crystal  symmetry  case  theory  remark  result
indium zinc oxide (amorphous, 1 In per 1 Zn)  -  Zn atom (bonded to 4 O; 3.39 Å from the defect) at an O vacancy (charge +2; the missing O was bonded to 4 In; nearest metals In at 2.6 Å, In at 2.7 Å, In at 2.7 Å, In at 2.8 Å and Zn at 3.4 Å)  HSE06 on r2SCAN geometries  such values missed their lab check; a learned potential made the glass; includes a lasting rearrangement of the glass  C_Q(⁶⁷Zn) 18.9 MHz
hydroxylated (-111) face of monoclinic-phase HfO2 bearing 2.3 terminal and 2.3 bridging OH groups per square nanometer  -  surface Hf atom (bonded to 6 O, and to O of the adsorbate; 1.9 Å below the adsorbate-free surface's top heavy atom) beside the adsorbed product of the step O-W(NtBu)2(NMe2)* + H2O → O-W(NtBu)2(OH)* + HNMe2 (earlier: W(NtBu)2(NMe2)2 binds at O-H and loses NMe2 as HNMe2), adsorption density 0.76 nm⁻²  r2SCAN ΔSCF on r2SCAN+rVV10 geometries  its lab check passed, but had no case like this; the product may have lower forms; less sure for a transition metal in a compound  Hf 4f7/2 relative binding energy (substrate line set to zero) -0.05 eV; initial-state Hf 4f7/2 chemical shift referenced to the substrate signal -0.11 eV; final-state relaxation term in BE(Hf 4f7/2) − BE(substrate Hf 4f7/2) 0.06 eV
V_N–2H complex near the Si3N4/Si(001) interface  -  2.1 Å into the a-Si3N4 from interface 1  HSE06 hybrid DFT  one site in one model; includes a wider rearrangement of the stack; the defect moves or rebonds away from this site; not checked against measurements  binding energy against dissociation into 2 free H atoms (positive = bound), with charge -1 conserved 7.50 eV
zincblende GaP  F-43m  zinc–vacancy defect pair (Zn_Ga–V_P), lowest-energy configuration for each charge state  HSE06 hybrid DFT  not checked against measurements  ε(+2/0) − Ev 0.50 eV; pressure derivative of the (+2/0) level position above the valence-band maximum -82 meV/GPa; d(EC − ET)/dp, +2/0 level 62 meV/GPa
TiN  Fm-3m  open step along [11-2] on the N-terminated (111) surface, unreconstructed, one layer high, from the vicinal (7 11 9) surface with terraces 13.4 Å wide, lowest-energy edge termination in PBEsol at midway chemical potentials, whose least coordinated atom is N with 3 neighbours, with 1 fewer N atom per period than the crystal and its terraces would have, mean over the N atoms with 3 neighbours within 2.53 Å  DFT (PBEsol)  -  outward displacement from the bulk position normal to the vicinal surface -0.19 Å; average change from bulk in the lengths of bonds to neighboring atoms -9.6 %
V_O near the Al2O3/In0.5Ga0.5As(001) interface (As-terminated In0.5Ga0.5As)  -  located 5.2 Å into the amorphous Al2O3 film from interface 1, the upper As-terminated (001) In0.5Ga0.5As surface  HISS  one site in one model; shallow levels aren't counted; a lower structure may be missing  equilibrium defect charge state across the full band gap of In0.5Ga0.5As 2 e
an antiparallel bilayer of CdBr2 in AbC AcB stacking  -  sites lettered from the bottom, anions in capitals  HSE06 on r2SCAN+rVV10 geometries  not checked against measurements  change in average atomic-site electrostatic potential from the bottom layer to the top layer -4.1 mV
crystalline InGaZnO4 (R3m) at a substitutional Br doping level of 3.1×10²¹/cm³ (O-site fraction 6.25%)  -  layered crystal, Ga and Zn never sharing a layer, neutral dopant supercell, 3m site bonded to 1 Ga and 3 Zn, cell not relaxed after doping (undoped r2SCAN lattice), no spin-orbit  HSE06 on r2SCAN geometries  this method missed its lab check; the structure may be peculiar to so small a cell  calculated Δ(EC − EV) on doping for the host-like band edges -0.127 eV
gaseous Sb(NHMe)3  -  name: tris(methylamido)antimony  ωB97X-D3(BJ)  -  ZPE correction 4.428 eV
amorphous In-Zn oxide (In:Zn = 5:1)  -  O atom (bonded to 3 In and 1 Zn; 3.10 Å from the defect) at an O vacancy (charge 0; the missing O was bonded to 3 In; nearest metals In at 1.6 Å, In at 1.7 Å, In at 2.0 Å and In at 3.8 Å)  LAK on r2SCAN geometries  such values missed their lab check; a learned potential made the glass  oxygen-17 quadrupolar coupling C_Q -2.07 MHz
a shorted capacitor of wurtzite ZnO (0001) between Zr(0001) electrodes  -  8 cation planes thick, hcp Zr strained to fit the film, single domain, planes counted from the interface that the polarization points away from  r2SCAN+rVV10  not checked against measurements; an interface reacted  out-of-plane polar off-centering of cations relative to anions in cation plane 1 3.09 Å; out-of-plane polar off-centering of cations relative to anions in cation plane 2 0.61 Å; out-of-plane polar off-centering of cations relative to anions in cation plane 3 0.63 Å; out-of-plane polar off-centering of cations relative to anions in cation plane 4 0.62 Å; out-of-plane polar off-centering of cations relative to anions in cation plane 5 0.62 Å; out-of-plane polar off-centering of cations relative to anions in cation plane 6 0.62 Å
indium gallium oxide (amorphous, 2 In per 1 Ga)  -  O atom (bonded to 4 In at 2.11 to 2.52 Å), quenched sample no. 3, free of defects  r2SCAN meta-GGA  such values missed their lab check; a learned potential made the glass  oxygen-17 quadrupolar coupling C_Q -3.62 MHz; asymmetry parameter η of the electric field gradient tensor 0.37
AuAl2  Fm-3m  iron diffusion by exchange with a vacancy, Al sublattice, paired with V_Al, rich limits at the elemental references or the onset of spontaneous vacancy formation, other compounds not considered  r2SCAN meta-GGA  this method missed its lab check; a lower path may be missing; diffusion in real samples may be far faster  activation energy for diffusion including vacancy formation in the gold-rich limit 2.13 eV; activation energy for diffusion including vacancy formation in the aluminum-rich limit 2.86 eV
gaseous XeF3  -  name: xenon trifluoride  ωB97M-V//ωB97X-D3(BJ)  spin-contaminated  Xe 5p contribution to the orbital from which the electron is removed in vertical ionisation 55 %; F 2p contribution to the orbital from which the electron is removed in vertical ionisation 42 %; root-mean-square orbital radius r_rms of the electron removed by vertical ionization 1.7 Å
Ir  Fm-3m  random substitution of iridium by niobium, 12.0 defects per 100 lattice sites, static lattice, directionally averaged  LDA + Kubo-Greenwood on PBEsol geometries  spin-orbit coupling, which is left out, would probably raise it  ρ0 33.2 uOhm cm; concentration-normalised residual resistivity of the defects 2.8 μΩ cm per % of sites
hexagonal La2O3  P-3m1  copper on the lanthanum site, charge -1, spin 1/2, about Cs symmetry, nucleus: O with 1 Cu at 1.93 Å and 3 La at 2.37 to 2.49 Å, 1.93 Å from the atom with the most spin, mean of 2 alike  HSE06 hybrid DFT  -  ¹⁷O isotropic hyperfine coupling constant -31.7 MHz; anisotropic ¹⁷O hyperfine coupling constant b (A∥ = a + 2b) -11.6 MHz; electric quadrupole interaction constant eQV_zz/h of O-17 -3.19 MHz; ηQ 0.39; local spin population from Voronoi analysis 0.065 electrons; spin-up minus spin-down s occupation in the atom's PAW sphere 0.004 electrons
amorphous SiO2 with a surface OH density of 4.1 nm⁻²  -  band of the Si-O stretch of OH bonded to Si (the lower in wavenumber of 2 such; one mode per cell) at the reacting site after the step O-H* + SiMe3(NC4H8) → O-SiMe2(NC4H8)* + CH4, lateral cell size 1.5 nm²  rev-vdW-DF2  not checked against measurements; one small patch, and a learned potential made the glass; the product may have lower forms  integrated IR absorption intensity per cell, polarised along the surface normal 6.8 km/mol
amorphous HfOF2  -  reaction Hf* + 4 F* + 3 HNMe2(g) → Hf vacancy + HfF(NMe2)3(g) + 3 HF(g) at a top Hf atom (originally bonded to 6 F), 1.39 nm² cell  ωB97M-V//r2SCAN+rVV10  r2SCAN+rVV10 missed its lab check on which materials etch; one site of one small amorphous model  overall reaction energy per atom removed 6.49 eV
the reaction RuCp2* → Ru(Cp)* + (Cp)* on Ru(10-15) precovered with 11.8 H per nm²  -  1.69 nm² cell  r2SCAN+rVV10//rev-vdW-DF2  the same calculation in rev-vdW-DF2 missed its lab check on clean surfaces' barriers  transition-state energy relative to the gas-phase reactant -2.43 eV
4H-SiC with a nitrided SiO2 dielectric on its polar faces  -  O atom (bonded to 2 Si at 1.60 to 1.69 Å with an angle of 115°; 2.3 Å from the defect's centre; 2.8 Å into the amorphous SiO2 from the interface at the Si face (0001) of 4H-SiC) at interstitial H (charge -1; 3.1 Å into the amorphous SiO2 from the interface at the Si face (0001) of 4H-SiC) in a stack  HSE06 hybrid DFT  one small model of the interface  ground-state intrinsic atomic orbital (IAO) charge on the oxygen atom -0.94 e
a-In–Ga–Zn–O with cation ratio In:Ga:Zn = 1:2:1  -  In atom (bonded to 4 O; to 5 O without the defect; 2.88 Å from the defect) at an O vacancy (charge +2; the missing O was bonded to 1 In, 1 Ga and 1 Zn; nearest metals Zn at 2.4 Å, Ga at 2.8 Å, In at 2.9 Å, Ga at 3.1 Å and Ga at 3.2 Å)  LAK on r2SCAN geometries  such values missed their lab check, which had only other elements; a learned potential made the glass; the sign means little, as η is near 1  QCC C_Q for In-115 -190 MHz
LiRh3  Imm2  single-crystalline, specularity parameter p = 0, average over crystal orientations  RPBE + a Boltzmann size-effect model  not checked against measurements; its bulk resistivity comes from a calculation that missed its lab check  thin-film resistivity at 295 K and 5 nm thickness 22.6 uOhm cm; thin-film resistivity at 295 K and 10 nm thickness 18.6 uOhm cm; thin-film resistivity at 295 K and 20 nm thickness 16.6 uOhm cm; thin-film resistivity at 295 K and 50 nm thickness 15.4 uOhm cm
PdSi  Pnma  freestanding (001) thin film (t = 1.84 nm), 24-atomic-layer slab, Si-terminated on both sides, unrelaxed spacing of 0.73 Å to the subsurface Pd layer  PBEsol on rescaled r2SCAN geometries  -  density of states at the Fermi level 0.323 states/(eV atom)
interstitial H near the interface of amorphous HfO2 on amorphous In2O3  -  3.2 Å into the amorphous In2O3 from interface 1, bonded to 1 O at charge +1, bonded to 1 In at charge -1  r2SCAN meta-GGA  one site in one model; shallow levels aren't counted  stable charge state across the a-In2O3 band gap 1 e
zincblende Si0.5Ge0.5  -  tin–vacancy defect pair (Sn_Ge–V_Si), chemically ordered alloy, most stable configuration at every charge state  r2SCAN meta-GGA  not checked against measurements  lowest diagonal component of the elastic dipole tensor in its principal axes, for charge state -1 and a Fermi level at the valence band edge (positive if it swells the crystal) -18.8 eV; intermediate principal value of the elastic dipole tensor (positive = expansive) for charge state -1, Fermi level at the VBM -1.9 eV; highest principal component of the elastic dipole tensor, P_max (charge state -1, Fermi level at the valence band maximum, positive for expansion of the host) 2.6 eV
the reaction WOCl4* → WCl4* + O* on Si-terminated tetragonal WSi2(112) precovered with 12.1 O per nm²  -  1.24 nm² cell  RPBE//rev-vdW-DF2  the barrier may be far too high, as the path may not begin at the reactant's lowest pose; the surface itself rearranges; the layer rearranges into a higher form than its reference, and a lower one may exist; may include a further rebuilding of the surface; it binds differently on the clean surface  change in apparent activation energy relative to the clean surface, both measured from the gas phase 2.69 eV
hydroxylated bixbyite In2O3(111) substrate with 3.4 × 10¹⁴ bridging OH groups/cm²  -  O atom (in C2H6InO; bonded to C and In; accepting an H bond from O) of the adsorbed product of the step O-InMe2* + H2O2 → O-InMe(OMe)* + H2O (earlier: InMe3 binds at O-H and loses Me as CH4), adsorption density 0.56 nm⁻²  r2SCAN ΔSCF on r2SCAN+rVV10 geometries  its lab check passed, but had no case like this; the product may have lower forms  O 1s binding energy (referenced to the vacuum level of the adsorbate-free surface, calibrated to one measured line) 535.35 eV; O 1s relative binding energy (substrate line set to zero) 1.48 eV; initial-state O 1s chemical shift referenced to the substrate signal 0.21 eV; final-state relaxation term in BE(O 1s) − BE(substrate O 1s) 1.27 eV
2H-MoS2  P6_3/mmc  carbon–chlorine defect pair (C_S–Cl_S), 2H, expt. lattice, -1 charge state  r2SCAN meta-GGA  such values missed their lab check, which had only other elements  mean initial-state Mo 3d binding energy shift of 3 atoms at 1.8 Å from the defect centre, relative to the pristine crystal -0.47 eV; initial-state S 2p core-level binding energy shift relative to the pristine crystal for an atom 3.3 Å from the defect center -0.46 eV; mean initial-state S 2p binding energy shift of 5 atoms at 3.4 Å from the defect centre, relative to the pristine crystal -0.46 eV; mean initial-state S 2p binding energy shift of 6 atoms at 3.7 Å from the defect centre, relative to the pristine crystal -0.41 eV
interstitial O near the interfaces of the ZrO2/SiO2 stack on Si(001)  -  1.5 Å into the amorphous SiO2 from interface 3, the second interface of SiO2 with ZrO2, bonded to 1 O + 1 Si at charge 0, bonded to 2 Si at charge -2, Fermi level at the VBM of Si, against O2 molecules  HSE06 hybrid DFT  one site in one model; not checked against measurements  ΔHf (q = 0) 0.95 eV
atomic H adsorbed on Ru/Si-terminated CsCl-type RuSi(110) precovered with 14.4 Si per nm²  -  simulation cell of 0.97 nm² in the surface plane  r2SCAN+rVV10//rev-vdW-DF2  the same calculation in rev-vdW-DF2 missed its lab check on clean surfaces; the surface itself rearranges  energy of formation from H2(g) -0.23 eV; adsorption energy relative to that on the clean surface (positive = destabilized) 0.05 eV
the reaction Mo(CH2CHCH2)Cp(CO)2* → Mo(CH2CHCH2)(CO)2* + (Cp)* on Mo(110) precovered with 1.1 (Cp) per nm²  -  1.75 nm² cell  harmonic transition-state theory on optB88-vdW//rev-vdW-DF2  the same calculation in rev-vdW-DF2 missed its lab check on clean surfaces' barriers; it may split as it lands; the saddle has no imaginary mode on a rigid slab; a lower path may have been missed; DFT didn't follow the whole path; may be too fast, as any rise to the separated fragments isn't counted  log10(k1/s⁻¹), forward step, T = 200 °C -6.1; log10(k1/s⁻¹), forward step, T = 300 °C -2.8; log10(k1/s⁻¹), forward step, T = 400 °C -0.4
a-In–Ga–Zn–O with cation ratio In:Ga:Zn = 5:1:6  -  O atom (bonded to 3 In; 2.71 Å from the defect) at an O vacancy holding one H (charge +1; as H on metal; the missing O was bonded to 3 In; nearest metals In at 2.1 Å, In at 2.3 Å, In at 2.5 Å, Zn at 3.4 Å and In at 3.5 Å)  r2SCAN meta-GGA  such values missed their lab check; a learned potential made the glass  oxygen-17 quadrupolar coupling C_Q 3.02 MHz; asymmetry parameter η of the electric field gradient tensor 0.86